Q: What does r²SCAN give for a Ga atom (with a share of the trapped electrons; neighbours O at 1.87, 1.89 and 1.94 Å; nearest metal In at 2.95 Å; 1.7 Å from the defect) at an O vacancy (charge 0; the missing O was bonded to 1 In, 1 Ga and 1 Zn; nearest metals In at 1.7 Å, Ga at 1.7 Å, Zn at 2.4 Å, Ga at 3.0 Å and Zn at 3.7 Å) in low-density a-InGaZnO₄ (ρ = 4.75 g/cm³) (remark: such values missed their lab check; a learned potential made the glass)?
A: The ⁷¹Ga NMR quadrupolar coupling parameter C_Q is 16.2 MHz and the electric field gradient asymmetry parameter is 0.69.

Task: estimate the HSE06 on r2SCAN geometries result for a Ga atom (bonded to 4 O; 3.27 Å from the defect) at an O vacancy (charge +2; the missing O was bonded to 1 In, 1 Ga and 2 Zn; nearest metals In at 2.4 Å, Zn at 2.5 Å, Zn at 2.8 Å, Ga at 3.0 Å and Ga at 3.3 Å) in a-In–Ga–Zn–O with cation ratio In:Ga:Zn = 1:3:2 (remark: such values missed their lab check; a learned potential made the glass).
Answer: ⁷¹Ga NMR quadrupolar coupling parameter C_Q 14.2 MHz

Q: What does r²SCAN give for a Ga atom (bonded to 5 O; 3.73 Å from the defect) at interstitial H (charge +1; as a hydroxyl; nearest metals Ga at 2.4 Å, Ga at 2.5 Å, Ga at 2.6 Å, Ga at 2.6 Å and Ga at 2.7 Å) in non-crystalline Ga₂O₃ (remark: such values missed their lab check; a learned potential made the glass)?
A: The ⁷¹Ga NMR quadrupolar coupling parameter C_Q is 14.9 MHz and the electric field gradient asymmetry parameter is 0.44.

Q: What does LAK on r2SCAN geometries give for a Ga atom (bonded to 4 O; 2.76 Å from the defect) at an O vacancy holding one H (charge +1; as H on metal; the missing O was bonded to 3 Ga; nearest metals Ga at 1.8 Å, Ga at 2.2 Å, Ga at 2.3 Å, Ga at 2.8 Å and Ga at 3.4 Å) in a-In-Ga-O (cation ratio In:Ga = 1:5) (remark: such values missed their lab check; a learned potential made the glass)?
A: The ⁷¹Ga NMR quadrupolar coupling parameter C_Q is 21.6 MHz.